Calculated properties

| Compound | Case | Method | Remark | Result |
|---|---|---|---|---|
| the reaction O2* → 2 O* on Ru(0001) precovered with 2.9 C2H5 per nm² | 1.02 nm² cell | harmonic transition-state theory on optB88-vdW//rev-vdW-DF2 | the same calculation in rev-vdW-DF2 missed its lab check on clean surfaces' barriers; an adsorbed state may be short-lived; it may split as it lands; the layer rearranges into a higher form than its reference, and a lower one may exist; the search may have missed a lower arrangement of the layer; no saddle, as the path falls straight to the products | log10 of the forward rate constant in s⁻¹ (200 °C) 13.0; log10 of the forward rate constant in s⁻¹ (300 °C) 13.1; log10 of the forward rate constant in s⁻¹ (400 °C) 13.1 |
| the reaction Mo(C6H6)2* + O* → Mo(C6H6)* + cyclo[CH(O)CHCHCHCHCH]* on Mo(110) | - | harmonic transition-state theory on RPBE//rev-vdW-DF2 | the path may rise further; only an estimate, as no saddle converged | log10 of the forward rate constant in s⁻¹ (200 °C, per site at unit coverages) -0.2; log10 of the forward rate constant in s⁻¹ (300 °C, per site at unit coverages) 1.9; log10 of the forward rate constant in s⁻¹ (400 °C, per site at unit coverages) 3.4; log10 of the backward rate constant in s⁻¹ (300 °C, per site at unit coverages) -1.4 |